Relaxed structures from a DFT study of a neutral N atom on Si's site in H-covered 4H-SiC(11-20)

They can include metastable forms and reference structures, such as a clean host or a free molecule. Learned potentials proposed many of the starting structures, and made any amorphous part.

A slab (C64H31NSi63), relaxed in r2SCAN+rVV10 with the first 32 atoms held:
159
Lattice="10.6518 0 0 0 10.0684 0 0 0 25" pbc="T T F"
H 2.848 2.021 6
H 8.174 2.021 6
H 1.073 4.538 6
H 6.399 4.538 6
H 4.253 7.055 6
H 9.579 7.055 6
H 0.702 9.572 6
H 6.028 9.572 6
H 0.509 2.25 6.335
H 5.835 2.25 6.335
H 4.06 4.767 6.335
H 9.386 4.767 6.335
H 1.266 7.284 6.335
H 6.592 7.284 6.335
H 3.041 9.801 6.335
H 8.367 9.801 6.335
Si 0 0 7.217
Si 5.326 0 7.217
C 0 1.89 7.217
C 5.326 1.89 7.217
Si 3.551 2.517 7.217
Si 8.877 2.517 7.217
C 3.551 4.407 7.217
C 8.877 4.407 7.217
Si 1.775 5.034 7.217
Si 7.101 5.034 7.217
C 1.775 6.924 7.217
C 7.101 6.924 7.217
Si 3.551 7.551 7.217
Si 8.877 7.551 7.217
C 3.551 9.441 7.217
C 8.877 9.441 7.217
Si 2.653 0.004 8.74
Si 7.98 0.004 8.74
C 2.662 1.894 8.743
C 7.989 1.895 8.744
Si 0.892 2.521 8.741
Si 6.218 2.521 8.738
C 0.892 4.402 8.746
C 6.218 4.401 8.742
Si 4.448 5.038 8.736
Si 9.774 5.038 8.74
C 4.439 6.929 8.74
C 9.765 6.929 8.742
Si 0.883 7.555 8.74
Si 6.209 7.556 8.737
C 0.883 9.436 8.746
C 6.209 9.436 8.744
Si 5.321 0.001 10.278
Si 10.647 0.001 10.281
C 0.001 1.894 10.279
C 5.326 1.893 10.273
Si 3.552 2.518 10.279
Si 8.879 2.519 10.28
C 3.555 4.404 10.27
C 8.883 4.406 10.277
Si 1.781 5.035 10.28
Si 7.108 5.035 10.273
C 1.775 6.928 10.276
C 7.102 6.927 10.27
Si 3.548 7.553 10.274
Si 8.875 7.553 10.278
C 3.545 9.44 10.277
C 8.872 9.44 10.278
Si 2.658 0.002 11.817
Si 7.987 0.001 11.818
C 2.661 1.893 11.817
C 7.99 1.895 11.818
Si 0.887 2.517 11.82
Si 6.213 2.516 11.811
C 0.892 4.405 11.82
C 6.22 4.403 11.805
Si 4.442 5.034 11.804
Si 9.771 5.035 11.817
C 4.438 6.929 11.805
C 9.766 6.928 11.814
Si 0.888 7.551 11.815
Si 6.215 7.55 11.807
C 0.884 9.439 11.819
C 6.211 9.437 11.813
Si 5.321 -0.001 13.349
C 5.321 1.89 13.345
C 3.551 4.399 13.335
Si 7.114 5.031 13.338
C 7.106 6.925 13.34
Si 3.55 7.554 13.34
Si 10.651 0.002 13.359
C 0.002 1.896 13.363
Si 3.547 2.515 13.355
Si 8.878 2.517 13.358
C 8.894 4.405 13.36
Si 1.781 5.034 13.359
C 1.775 6.929 13.354
Si 8.879 7.551 13.352
C 3.543 9.442 13.359
C 8.874 9.439 13.358
Si 4.459 5.037 14.849
Si 7.98 0.003 14.893
C 2.664 1.908 14.913
C 7.984 1.894 14.892
Si 0.884 2.519 14.908
Si 6.208 2.509 14.88
C 0.921 4.405 14.919
C 6.224 4.395 14.856
Si 9.777 5.038 14.908
C 4.445 6.925 14.855
C 9.766 6.933 14.893
Si 0.887 7.552 14.893
Si 6.215 7.552 14.87
C 0.879 9.443 14.902
C 6.207 9.435 14.884
Si 2.661 10.062 14.911
Si 10.63 0.009 16.44
C 5.303 1.861 16.408
C 10.629 1.897 16.447
Si 3.565 2.547 16.447
Si 8.852 2.527 16.438
C 8.865 4.405 16.444
Si 7.087 5.044 16.391
C 1.771 6.923 16.431
C 7.115 6.921 16.393
Si 3.551 7.49 16.404
Si 8.871 7.564 16.426
C 8.853 9.45 16.447
Si 5.303 10.039 16.424
C 3.669 4.469 16.463
Si 1.825 5.043 16.47
C 3.548 9.39 16.452
N 4.541 5.059 17.576
C 5.926 4.467 17.785
C 4.483 6.572 17.799
C 2.647 1.887 17.945
C 7.877 1.925 17.935
Si 6.107 2.572 17.925
C 9.781 6.926 17.936
Si 6.188 7.452 17.917
C 6.183 9.343 17.932
C 0.904 9.426 17.935
Si 2.655 0.005 17.965
Si 7.914 0.019 17.959
Si 0.89 2.525 17.964
C 0.873 4.39 17.954
Si 9.768 5.053 17.963
Si 0.883 7.564 17.952
H 3.953 6.749 18.746
H 3.145 2.26 18.849
H 8.39 2.264 18.844
H 6.264 4.839 18.761
H 9.275 7.301 18.833
H 5.66 9.693 18.832
H 0.391 9.766 18.844
H 1.379 4.727 18.869
H 0.199 2.055 19.203
H 5.429 2.104 19.172
H 9.067 4.593 19.199
H 6.889 7.015 19.161
H 1.578 7.102 19.191
H 3.331 9.597 19.209
H 8.621 9.674 19.205
